{"formula": "amorphous InGaZnO₄ with a low mass density of 5.24 g cm⁻³", "case": "Zn atom (bonded to 4 O at 1.85 to 2.16 Å), defect-free, quenched sample 7", "xc": "HSE06 on r²SCAN geometries", "remark": "such values missed their lab check; a learned potential made the glass; the sign means little, as η is near 1", "C_Q (e²qQ/h) of ⁶⁷Zn [MHz]": 28.7}